Simulation summary

## low-density amorphous InGaZnO4 (5.24 g/cm³), O vacancy holding one H (charge +1)
r2SCAN results
remark: not checked against measurements; a learned potential made the glass; with the core hole its sign may differ; some sites aren't minima in HSE06; some sites include a lasting rearrangement of the glass
site-to-site 1σ variation in the initial-state O 1s CLS for 24 sites, each an average over O within 4 Å of the defect, relative to the same atoms without the defect: 0.13 eV

## a-InGaZnO (In:Ga:Zn = 3:2:1), O vacancy (charge +2)
r2SCAN results
remark: not checked against measurements; a learned potential made the glass; with the core hole its sign may differ; some sites aren't minima in HSE06; some sites include a lasting rearrangement of the glass
site-to-site 1σ variation in the initial-state O 1s CLS for 36 sites, each an average over O within 4 Å of the defect, relative to the same atoms without the defect: 0.13 eV